Formula	Symmetry	System	Method	Remark	Result	experiment
HfSiN2O	Cm, monoclinic	-	MACE-MPA-0 (machine-learned potential)	-	lowest optical phonon at the zone centre (negative if imaginary) 114.5 cm⁻¹	-
BiScO3	R3m, rhombohedral	-	GGA-PBE	-	energy relative to the R3c structure 27.81 meV/atom	-
BaPbTi2O6	Amm2, orthorhombic	-	GGA-PBE	doubtful: it relaxed to a cell whose proportions differ from the given one's by over 8%	volume 13.9 Å³ per atom	-
TiOCl	-	2D slab	HSEsol	doubtful: this k-mesh is coarse for a metal	work function 5.10 eV	-
half-Heusler TaFeSb	F-43m	-	DFT-LDA	-	volume 16.6 Å³ per atom	-
TiNiSi2	P4/mmm	+1% biaxial strain in the (001) plane	LDA (VWN)	-	density of states within about 0.2 eV of the Fermi level 0.462 states/eV per atom; mean Fermi velocity 4.357 10⁵ m/s	-
HfSi	Cmcm, orthorhombic	-	PET-MAD-S 1.6 (machine-learned potential)	-	formation energy -0.45 eV per atom	HfSi (Pnma): formation enthalpy -34 kcal/mol (298 K, listed as formation energy)
BiSe	P63mc, hexagonal	-	DFT-LDA	doubtful: it includes the strain energy of another functional's geometry	energy relative to the P-3m1 structure 309.6 meV/atom	-